Q: What does PET-OMat-S (machine-learned potential) give for MnP-type PdSn?
A: The ΔE_f is -0.52 eV/atom.

Q: What does SevenNet-l3i5 (machine-learned potential) give for rhombohedral SnZnTe2 [R-3m]?
A: The ΔE_f is -0.20 eV/atom.